Simulation summary

crystal	space group	system	functional	remark	result
Zn3InFeO6	R3m	-	r2SCAN	doubtful	heat of formation -1.68 eV per atom
NbPt	Pmma	+3% shear strain between [001] and [100]	r2SCAN	-	DOS within ~0.2 eV of EF 0.825 states/eV per atom; average Fermi velocity 4.126 10⁵ m/s; energy relative to the unstrained structure 4.787 meV/atom; shearing stress (τ) 3.178 GPa
HfSn4Se10	P-3m1	-4.5% uniaxial strain along [1-100], other dimensions held	HSE06+D3	-	calculated bandgap energy 0.72 eV
HfPt7	I4/mmm	-	PBEsol	-	DOS within ~0.2 eV of EF 0.891 states/eV per atom
Hf3TaS2Te5Se	Pm	-3% biaxial strain in the (010) plane	HSE06+D3(BJ)	-	calculated bandgap energy 0.00 eV
GeSi4C	Imm2	-	PET-OMat-S (machine-learned potential)	-	incompressibility 103 GPa
CdGePSb	Cc	P1 order with 67% unlike pairs	r2SCAN	-	volumetric mass density 5.261 g/cc; average nearest-neighbor distance ⟨dNN⟩ 2.479 Å
LaYBiO2	P4/mmm	-	PBEsol	-	volume per atom 21.2 Å³/atom